Simulation summary

When MnFeSb6 (C2/m) is calculated with r2SCAN+rVV10, the shortest Fe–Sb bond length is 2.51 Å and the shortest Mn–Sb bond length is 2.65 Å.